First-principles data

DFT-r2SCAN predicts that K2NiF4-type Ca<sub>2</sub>SiO<sub>4</sub> [I4/mmm] has a magnetic moment of 0.00 μB per atom.

DFT-r2SCAN predicts that HfReSi<sub>2</sub> [Pbam] has a magnetic moment of 0.00 μB per atom.

DFT-r2SCAN predicts that ThNiCuGe<sub>2</sub> [I-4m2] has a magnetic moment of 0.00 μB per atom.

DFT-r2SCAN gives In2Ti4N5 [P-3m1] a magnetic moment of 0.00 μB per atom.

DFT-r2SCAN gives PrCoSi3 [I4mm] (remark: 4f moments left out) a magnetic moment of 0.00 μB per atom.

DFT-r2SCAN predicts that BaRh<sub>4</sub>Al<sub>2</sub>As<sub>2</sub> [I4/mmm] has a magnetic moment of 0.00 μB per atom.

r2SCAN+rVV10 predicts that Ag2ZnTiO4 [C2/m] has a magnetic moment of 0.00 μB per atom.

DFT-r2SCAN predicts that Nd<sub>3</sub>BiO<sub>4</sub>Cl<sub>4</sub> [Pmm2] (remark: 4f moments left out) has a magnetic moment of 0.00 μB per atom.

r2SCAN+rVV10 predicts that Th<sub>3</sub>N<sub>4</sub> [R-3m] has a magnetic moment of 0.00 μB per atom.

rev-vdW-DF2 gives ordered GaTe<sub>0.5</sub>Se<sub>0.5</sub> [R3m] a magnetic moment of 0.00 μB per atom.

DFT-PBEsol gives Ti<sub>2</sub>W<sub>2</sub>Al<sub>2</sub>C<sub>5</sub> [P-6m2] a magnetic moment of 0.00 μB per atom.

DFT-PBE gives BaAl<sub>2</sub> [Fd-3m] a magnetic moment of 0.00 μB per atom.

DFT-r2SCAN gives MgScAlO<sub>4</sub> [R3m] a magnetic moment of 0.00 μB per atom.

DFT-r2SCAN gives LiMg<sub>2</sub>F<sub>5</sub> [P2<sub>1</sub>/m] a magnetic moment of 0.00 μB per atom.

r2SCAN+rVV10 gives CrB-type YbSi [Cmcm] a magnetic moment of 0.00 μB per atom.

r2SCAN+rVV10 predicts that AgNiNb<sub>2</sub>Se<sub>6</sub> [R3m] has a magnetic moment of 0.00 μB per atom.